Simulation summary

the silicon nitride wet-etch step in which water, aided by HF, cleaves the Si-N bond of the model cluster Si(NH₂)₃-NH₂ in aqueous solution (3 further explicit waters, etchant at 1 mol/L, associative path) was studied in ωB97M-V/SMD//B3LYP-D4 (remark: this method missed its lab check; the change with temperature is unreliable; another of the molecules may react from a side branch more easily; ωB97M-V's Si-N barriers are far below those from measured etch rates), where its maximum Gibbs energy rise from the reactants or any minimum to a later transition state at 80 °C equals 40.1 kJ/mol and its per-bond log10 TST rate (rate in s⁻¹) for 1 M etchant at T = 80 °C equals 6.9.
the aqueous oxidation of the Si-Ge bond of Si(OH)3-Ge(GeH3)3 (a cluster model of SiGe) by HO2⁻ (3 further explicit waters, etchant at 1 mol/L, multistep oxidation) was studied in ωB97M-V/SMD//B3LYP-D4 (remark: this method missed its lab check; the change with temperature is unreliable; a structure keeps a stray imaginary mode; ωB97M-V's barriers for Ge and SiGe are far above those from measured etch rates), where its maximum Gibbs energy rise from the reactants or any minimum to a later transition state at 80 °C equals 35.0 kJ/mol and its per-bond log10 TST rate (rate in s⁻¹) for 1 M etchant at T = 80 °C equals 7.7.
Within ωB97M-V/SMD//B3LYP-D4, the aqueous cleavage of the B-O bond of B(OH)2-OSi(OH)3 (a cluster model of borosilicate glass) by H3PO4 with H3O⁺ (3 further explicit waters, etchant at 1 mol/L, its parts already together, associative path) (remark: this method missed its lab check; the change with temperature is unreliable) is found to have a maximum Gibbs energy rise from the reactants or any minimum to a later transition state at 80 °C of 75.5 kJ/mol, a lg(k/s⁻¹) per bond from Eyring theory at 80 °C and c(preassociated etchant) = 1 mol/L of 1.7, a maximum Gibbs energy rise from the reactants or any minimum to a later transition state at 160 °C of 93.4 kJ/mol and a lg(k/s⁻¹) per bond from Eyring theory at 160 °C and c(preassociated etchant) = 1 mol/L of 1.7.
the aqueous cleavage of the Si-Si bond of Si(SiH3)3-SiH3 (a cluster model of silicon) by OH⁻ with N(CH3)4⁺ (3 further explicit waters, etchant at 1 mol/L, its parts already together, associative path) was studied in ωB97M-V/SMD//B3LYP-D4 (remark: this method missed its lab check; the change with temperature is unreliable), where its maximum Gibbs energy rise from the reactants or any minimum to a later transition state at 80 °C equals 69.6 kJ/mol and its lg(k/s⁻¹) per bond from Eyring theory at 80 °C and c(preassociated etchant) = 1 mol/L equals 2.6.
Within ωB97M-V/SMD//B3LYP-D4, aqueous-phase scission of the silicon–oxygen bond in Si(OH)₂F-OSi(OH)₃ (a molecular model for SiO₂) by H₃PO₄ (no further explicit waters, etchant at 1 mol/L, associative path) (remark: this method missed its lab check; the change with temperature is unreliable) is found to have a maximum Gibbs energy rise from the reactants or any minimum to a later transition state at 80 °C of 72.3 kJ/mol, a per-bond log10 TST rate (rate in s⁻¹) for 1 M etchant at T = 80 °C of 2.2, a maximum Gibbs energy rise from the reactants or any minimum to a later transition state at 160 °C of 88.9 kJ/mol and a per-bond log10 TST rate (rate in s⁻¹) for 1 M etchant at T = 160 °C of 2.2.
the aqueous cleavage of the Si-O bond of SiF-O at a corner of the cube Si8O12, whose other corners bear H (a cluster model of SiO2) by water (helped by H3PO4) (3 further explicit waters, etchant at 1 mol/L, associative path) was studied in ωB97M-V/SMD//B3LYP-D4 (remark: this method missed its lab check; the change with temperature is unreliable), where its maximum Gibbs energy rise from the reactants or any minimum to a later transition state at 80 °C equals 89.4 kJ/mol, its per-bond log10 TST rate (rate in s⁻¹) for 1 M etchant at T = 80 °C equals -0.4, its maximum Gibbs energy rise from the reactants or any minimum to a later transition state at 160 °C equals 108.0 kJ/mol and its per-bond log10 TST rate (rate in s⁻¹) for 1 M etchant at T = 160 °C equals -0.1.
Within ωB97M-V/SMD//B3LYP-D4, wet-etch cleavage of the Si-O bond of Si(C₆H₅)(OH)₂-OSiH₃ by OH⁻ in water (cluster stand-in for a low-k film or silane monolayer) (3 further explicit waters, etchant at 1 mol/L, associative path) (remark: this method missed its lab check; the change with temperature is unreliable) is found to have a maximum Gibbs energy rise from the reactants or any minimum to a later transition state at 80 °C of 43.1 kJ/mol and a per-bond log10 TST rate (rate in s⁻¹) for 1 M etchant at T = 80 °C of 6.5.
Within ωB97M-V/SMD//B3LYP-D4, Si–C scission (cluster: Si(OH)₃-CH₃, model for: low-k OSG, etchant: aq. OH⁻) (6 further explicit waters, etchant at 1 mol/L, associative path) (remark: this method missed its lab check; the change with temperature is unreliable; B3LYP-D4 and ωB97M-V disagree, so the saddle may be misplaced) is found to have a maximum Gibbs energy rise from the reactants or any minimum to a later transition state at 80 °C of 138.6 kJ/mol and a per-bond log10 TST rate (rate in s⁻¹) for 1 M etchant at T = 80 °C of -7.6.
Within ωB97M-V/SMD//B3LYP-D4, the aqueous cleavage of the Ge-Ge bond of Ge(OH)2F-GeH3 (a cluster model of germanium) by water (3 further explicit waters, in pure water, associative path) (remark: this method missed its lab check; the change with temperature is unreliable; ωB97M-V's barriers for Ge and SiGe are far above those from measured etch rates) is found to have a maximum Gibbs energy rise from the reactants or any minimum to a later transition state at 80 °C of 173.0 kJ/mol, a common logarithm of the transition-state theory (TST) rate per bond per second in pure water at 80 °C of -12.7, a maximum Gibbs energy rise from the reactants or any minimum to a later transition state at 160 °C of 186.9 kJ/mol and a common logarithm of the transition-state theory (TST) rate per bond per second in pure water at 160 °C of -9.6.
the reaction in water in which HF, acting with HCl, cleaves the Si–O bond of a Si(OSiH₃)₂(OH)-OH cluster used to model SiO₂ (3 further explicit waters, etchant at 1 mol/L, its parts already together, associative path) was studied in ωB97M-V/SMD//B3LYP-D4 (remark: this method missed its lab check; the change with temperature is unreliable), where its maximum Gibbs energy rise from the reactants or any minimum to a later transition state at 80 °C equals 68.3 kJ/mol and its lg(k/s⁻¹) per bond from Eyring theory at 80 °C and c(preassociated etchant) = 1 mol/L equals 2.8.
oxidation of the Si-Si bond of a cluster-model native oxide of silicon, SiH(OSiH₃)₂-SiH₃, by H₂O₂ with added HCl in water (3 further explicit waters, etchant at 1 mol/L, its parts already together, one-step oxidation) was studied in ωB97M-V/SMD//B3LYP-D4 (remark: this method missed its lab check; the change with temperature is unreliable), where its maximum Gibbs energy rise from the reactants or any minimum to a later transition state at 80 °C equals 128.5 kJ/mol and its lg(k/s⁻¹) per bond from Eyring theory at 80 °C and c(preassociated etchant) = 1 mol/L equals -6.1.
Within ωB97M-V/SMD//B3LYP-D4, the aqueous cleavage of the Ge-F bond of [GeF4-F]⁻ by water (helped by HF) (3 further explicit waters, etchant at 1 mol/L, associative path) (remark: this method missed its lab check; the change with temperature is unreliable) is found to have a Gibbs free energy barrier at 80 °C (largest rise from the reactants or any preceding minimum, including off-path minima) of 74.2 kJ/mol and a per-bond log10 TST rate (rate in s⁻¹) for 1 M etchant at T = 80 °C of 1.9.
Within ωB97M-V/SMD//B3LYP-D4, the aqueous cleavage of the In-O bond of In(OH)2(H2O)-OSn(OH)3 (a cluster model of an oxide of In, Ga, Zn or Sn, such as IGZO or ITO) by F⁻ (3 further explicit waters, etchant at 1 mol/L, a path on which the metal first binds the new group) (remark: this method missed its lab check; the change with temperature is unreliable; the metal has fewer neighbors than in many solids, so may react far more easily than its film; the metal may hold too few waters; ωB97M-V's barriers on metals are below measured ones; forms with a further bridge, which can be much lower, were left out) is found to have a maximum Gibbs energy rise from the reactants or any minimum to a later transition state at 80 °C of 43.2 kJ/mol and a per-bond log10 TST rate (rate in s⁻¹) for 1 M etchant at T = 80 °C of 6.5.
Within ωB97M-V/SMD//B3LYP-D4, the aqueous cleavage of the Si-Si bond of SiH(OSiH3)2-SiH3 (a cluster model of silicon's native oxide) by F⁻ with NH4⁺ (3 further explicit waters, etchant at 1 mol/L, its parts already together, associative path) (remark: this method missed its lab check; the change with temperature is unreliable; B3LYP-D4 and ωB97M-V disagree, so the saddle may be misplaced) is found to have a maximum Gibbs energy rise from the reactants or any minimum to a later transition state at 80 °C of 66.2 kJ/mol and a lg(k/s⁻¹) per bond from Eyring theory at 80 °C and c(preassociated etchant) = 1 mol/L of 3.1.
Within ωB97M-V/SMD//B3LYP-D4, aqueous-phase hydrolysis of the Si–O linkage in Si(CH₃)(OH)₂-OSi(OH)₃, a cluster mimicking a low-dielectric-constant organosilicate, with the assistance of NH₃ (3 further explicit waters, etchant at 1 mol/L, associative path) (remark: this method missed its lab check; the change with temperature is unreliable) is found to have a maximum Gibbs energy rise from the reactants or any minimum to a later transition state at 80 °C of 84.8 kJ/mol and a per-bond log10 TST rate (rate in s⁻¹) for 1 M etchant at T = 80 °C of 0.3.
Within ωB97M-V/SMD//B3LYP-D4, the reaction in water in which HF, acting with HCl, cleaves the Si–O bond of a Si(OSiH₃)(OH)₂-OH cluster used to model SiO₂ (3 further explicit waters, etchant at 1 mol/L, its parts already together, associative path) (remark: this method missed its lab check; the change with temperature is unreliable) is found to have a maximum Gibbs energy rise from the reactants or any minimum to a later transition state at 80 °C of 67.1 kJ/mol and a lg(k/s⁻¹) per bond from Eyring theory at 80 °C and c(preassociated etchant) = 1 mol/L of 2.9.